| crystal | case | method | remark | nuclear quadrupole coupling constant C_Q of ⁶⁷Zn [MHz] | EFG asymmetry parameter η |
|---|---|---|---|---|---|
| non-crystalline InGaZnO₄ formed by cooling at 3 kelvin per picosecond | Zn atom (bonded to 4 O at 1.90 to 2.13 Å), defect-free, quenched sample 5 | r²SCAN | such values missed their lab check; a learned potential made the glass | -30.1 | 0.47 |